1. MoTaSe4 (P-6m2): vdW-DF-C09 volume per atom 21 Å³ per atom
2. GaIn3P2Sb2 (R3m, rhombohedral), +3.6% biaxial strain in the (0001) plane: TPSS electronic DOS in a window of about ±0.2 eV centered on the Fermi energy 0.043 states/eV per atom
3. AgW5 (Cmmm, orthorhombic): DFT (r2SCAN) volume per atom 16 Å³ per atom
4. AlMn2Si2 (P-3m1, trigonal): DFT (PBEsol) (remark: not the ground state) heat of formation -0.2 eV atom⁻¹
5. ZrSn2S4Te2 (P3m1, trigonal): optB88-vdW heat of formation -0.7 eV atom⁻¹
6. In3AuSb2Te2 (P-4m2, tetragonal): optB86b-vdW calculated bandgap energy 0.0 eV
7. Mn8CN (Fm-3m, cubic): SevenNet-l3i5 (machine-learned potential) Hill-averaged shear modulus GH 71.27 GPa, modulus of elasticity (Hill average) 180.7 GPa, elastic constant C11 311.3 GPa, elastic constant C12 38.45 GPa, elastic constant C44 44.70 GPa, Voigt-Reuss-Hill Poisson ratio ν_VRH 0.267
8. orthorhombic lanthanum lutetium oxide, +1% biaxial strain in the (001) plane: DFT (r2SCAN) a-axis lattice constant 6.069 Å, cell length b 8.456 Å, c-axis lattice parameter 5.768 Å, calculated density 8.120 g/cc, average nearest-neighbour interatomic distance 2.244 Å, minimum first-shell coordination distance d_min of Lu 2.201 Å
9. TaLaN2Se (P4mm, tetragonal): DFT (PBEsol) Debye characteristic temperature from elastic data 305.4 K
10. LaCsSeTe (R3m, rhombohedral): mBJ harmonic average of the effective mass of holes over crystal directions 0.840 m_0
11. RuPd5 (P-62m): SevenNet-l3i5 (machine-learned potential) volume per atom 15 Å³ per atom
12. Ta2ScLaO8 (C2, monoclinic), -1% biaxial strain in the (100) plane: DFT (PBEsol) static εr 30
13. Zn4Cd2MgO7 (Cm, monoclinic): DFT (PBEsol) volume per atom 11 Å³ per atom
14. Ni3CoLu2 (R-3m, rhombohedral): DFT (r2SCAN) calculated density 11.08 g/cc, average nearest-neighbour interatomic distance 2.606 Å, a-axis lattice constant 5.031 Å, c-axis lattice parameter 11.99 Å, avg. NN distance at the Co site (6 neighbors) 2.471 Å
15. NiV (P4/mmm, tetragonal): DFT (LDA) volume per atom 11 Å³ per atom
16. BaPtInSn2 (Imm2), +1.6% biaxial strain in the (001) plane: optB88-vdW electronic DOS in a window of about ±0.2 eV centered on the Fermi energy 0.457 states/eV per atom, E(ε) − E(0) 3.101 meV atom⁻¹, average in-plane stress (σxx + σyy)/2 (tensile > 0) 1.170 GPa
17. B2NP (P3m1, trigonal): WC calculated bandgap energy 0.2 eV
18. Zr2N2O (I4/mmm, tetragonal): DFT (LDA) calculated bandgap energy 1.5 eV
19. AgSr2As (Fm-3m, cubic): MACE-MPA-0 (machine-learned potential) min. optical phonon freq. at Γ (imag. as negative) 73.67 1/cm
20. CuSiNS (P63mc, hexagonal): hybrid DFT (HSE06) (remark: doubtful: it includes the strain energy of another functional's geometry) heat of formation 0.6 eV atom⁻¹
21. Tl3FBr2 (Immm, orthorhombic): DFT (r2SCAN) volume per atom 31 Å³ per atom
22. AlBN2 (R3m, rhombohedral), at 10 GPa: DFT (r2SCAN) min. optical phonon freq. at Γ (imag. as negative) 161.4 1/cm, directionally averaged lattice thermal conductivity κL at 300 K 65.32 W/m·K, basal-plane (⊥ c) lattice thermal conductivity at T = 300 K 73.81 W/m·K, mean phonon thermal conductivity κph at 300 K, excluding phonon-isotope scattering 66.86 W/m·K
23. Ta2AlScO8 (Cmmm, orthorhombic): DFT (PBEsol) bulk elastic modulus 212 GPa
24. Au2AgCu (Immm): hybrid DFT (HSE06) min. optical phonon freq. at Γ (imag. as negative) 74.86 1/cm
25. Na4BaSr3As4 (P-43m): hybrid DFT (HSE06) electron effective mass m* 0.19 m_0
26. PbSn5Si4Ge2 (P1, triclinic): MACE-MPA-0 (machine-learned potential) bulk elastic modulus 52 GPa
27. CdZnLa2Cs2S6 (Amm2, orthorhombic): DFT (LDA) electron effective mass m* 0.33 m_0
28. L12 FeNi3 (Pm-3m, cubic), -1.2% biaxial strain in the (001) plane: DFT (PBEsol) min. optical phonon freq. at Γ (imag. as negative) 206.2 1/cm
29. Pb2SnPd6Ca3 (Immm, orthorhombic): BEEF-vdW (remark: doubtful: it includes the strain energy of another functional's geometry) mixing energy relative to CaPd2Sn and CaPd2Pb in the R-3m structure -8.366 meV atom⁻¹
30. Pt3Sr2Ge (R-3m, rhombohedral): hybrid DFT (HSE06) min. optical phonon freq. at Γ (imag. as negative) 69.46 1/cm
31. Ba2ZnWO6 (I4/mmm), on the lattice of Sr2ZnWO6: DFT (PBEsol) calculated minimum direct band gap 3.195 eV
32. Ca2BaS3 (Immm, orthorhombic): HSEsol volume per atom 26 Å³ per atom